NaCl-type SrO, Pb(Sr) defect, on 1 of 16 sublattice sites by DFT (PBEsol) => substitution energy 3.4 eV
chalcopyrite AgGaS₂, Ta(Ga) defect, on 1 of 10 sublattice sites by DFT-LDA (remark: doubtful: it includes the strain energy of another functional's geometry) => substitution energy 1.4 eV